Calculated properties

compound; symmetry; system; method; remark; result
amorphous Ga-Zn oxide (Ga:Zn = 1:5); -; "Zn atom (bonded to 4 O; 3.48 Å from the defect) at an O vacancy (charge +2; the missing O was bonded to 1 Ga and 2 Zn; nearest metals Zn at 1.8 Å, Zn at 1.8 Å, Ga at 2.9 Å, Zn at 3.1 Å and Zn at 3.5 Å)"; r2SCAN; "such values missed their lab check; a learned potential made the glass"; "⁶⁷Zn quadrupole coupling constant (C_Q) 19.8 MHz; quadrupolar asymmetry 0.43"
monoclinic ZrO2; P2_1/c; substitutional Si on the Zr site neighboring substitutional Sr on the Zr site, charge -1, spin 1/2, about C1 symmetry, nucleus: O with 1 O at 2.11 Å and 3 Zr at 2.17 to 2.27 Å, with the most spin; HSE06; this charge is never the stable one; "oxygen-17 hyperfine interaction tensor eigenvalue closest to zero 35.1 MHz; ¹⁷O principal hyperfine coupling constant (middle by magnitude) 36.8 MHz; largest-magnitude principal value of the ¹⁷O hyperfine tensor -281 MHz; core-polarization contribution to the ¹⁷O isotropic hyperfine coupling constant 91.0 MHz"
the gas-phase oxidative addition Mo(CO)5 + H2S → MoH(SH)(CO)5; -; -; CCSD(T)//ωB97X-D3(BJ); "the same calculation in ωB97M-V missed its lab check on activation energies; its basis overbinds saddles with such heavy atoms, so the barrier is probably too low"; enthalpic barrier at 298 K from infinitely separated reactants along the singlet reaction path -10.3 kJ mol⁻¹
CF precursor or reactant on an unpassivated monoclinic HfO2(-111) surface; -; coverage 0.76 per nm², reacted: split into C (on Hf and O) and F (on Hf), 1 C-F bond opened; ωB97M-V//r2SCAN+rVV10; "not checked against measurements; other products may be lower"; adsorption energy with surface reaction, referenced to the gas-phase molecule (exothermic negative) -3.78 eV
GaP (F-43m) with Ge on 6.25% of the Ga sites (1.5×10²¹ cm⁻³); -; periodic array of neutral dopants, at the undoped r2SCAN lattice, no spin-orbit coupling; HSE06 on r2SCAN geometries; "not checked against measurements; a negative gap means that bands overlap; its carriers are neither clearly free nor bound"; calculated bandgap from the top of the filled bands to the bottom of the empty bands in the doped cell, on the sampled k-mesh -0.323 eV
amorphous Ga-Zn-O with Ga:Zn = 5:1; -; "Ga atom (bonded to 4 O; 2.48 Å from the defect) at interstitial H (charge +1; as a hydroxyl; nearest metals Ga at 2.4 Å, Ga at 2.5 Å, Ga at 2.7 Å, Ga at 3.1 Å and Ga at 3.4 Å)"; LAK on r2SCAN geometries; "such values missed their lab check; a learned potential made the glass; includes a lasting rearrangement of the glass"; ⁷¹Ga quadrupole coupling constant (C_Q) 12.6 MHz
scandium and tungsten co-doped o-Hf0.5Zr0.5O2 (Pbcn), dopant contents 6.25% Sc and 3.12% W of cation sites; -; stress-free, one quasi-random Zr15Hf14Sc2WO64 cell; HSE06 on r2SCAN+rVV10 geometries; not checked against measurements; calculated band-gap energy (counting any defect levels) 4.51 eV
SiO2 on 3C-SiC(001); -; "O atom (bonded to 2 Si at 1.62 Å with an angle of 170°; 5.0 Å into the amorphous SiO2 from the interface) in a stack"; HSE06; one small model of the interface; oxygen partial atomic charge (IAO scheme, ground state) -0.92 e